Simulation summary

Compound & System & Method & Remark & Result \\
\hline
shorted metal-ferroelectric-metal structure of Pca2_1 Hf$_{0.5}$Zr$_{0.5}$O$_{2}$(001) with Ti-terminated TiN(111) as top and bottom electrodes & t = 8 cation planes, cation-ordered alloy, rock-salt TiN strained to lattice-match the film, sharp single-domain model, P measured from the cubic fluorite phase, 1/2 O vacancies per outermost cation at the top interface, P directed toward the top interface & TASK on r2SCAN+rVV10 geometries & not checked against measurements; the film became distorted at an interface; the reference film became distorted at an interface & change in conduction band offset at the top electrode relative to the stoichiometric interface 0.12 eV \\
tetragonal (P4mm) BaTiO$_{3}$(001) sandwiched between short-circuited Pt(001) electrodes & 17 cation planes thick, ending in BaO, fcc Pt strained to fit the film, abrupt single-domain model, with Ca in place of all the outermost cations at its top interface, polarized away from the top interface, reached by spontaneous reversal from the opposite polarity & r2SCAN+rVV10 & not checked against measurements & shift of the top interface's electron barrier from the stoichiometric interface's (with the stoichiometric capacitor polarized the opposite way) -0.13 eV \\
short-circuited TiN(111)/Al$_{0.67}$Sc$_{0.33}$N(0001)/TiN(111) capacitor with a wurtzite film and Ti-terminated electrodes & 8 cation planes thick, ordered alloy with zigzag chains of the rarer cation, rock-salt TiN strained to fit the film, single domain, with Mg in place of all the outermost cations at its top interface, polarized away from the top interface & PBEsol on r2SCAN+rVV10 geometries & not checked against measurements; the electrode is strained by up to 5.6% & change in conduction band offset at the top electrode relative to the stoichiometric interface 0.79 eV \\
orthorhombic (Pca2_1) Hf$_{0.5}$Zr$_{0.5}$O$_{2}$(111) ferroelectric capacitor with Ru(0001) electrodes at zero bias & 6 cation planes thick, ordered alloy, hcp Ru strained to fit the film, abrupt single-domain model, polarization counted from cubic fluorite, with Sn in place of all the outermost cations at its top interface, polarized toward the top interface & LDA on r2SCAN+rVV10 geometries & not checked against measurements & change in conduction band offset at the top electrode relative to the stoichiometric interface 0.18 eV \\
short-circuited Pt(111)/wurtzite AlN(0001)/Pt(111) capacitor & 8 cation planes thick, fcc Pt strained to fit the film, abrupt single-domain model, with 2/3 N added for each outermost cation at its top interface, polarized toward the top interface & PBEsol on r2SCAN+rVV10 geometries & not checked against measurements; an electrode reconstructed; an electrode reconstructed in the reference capacitor & change in conduction band offset at the top electrode relative to the stoichiometric interface -0.16 eV \\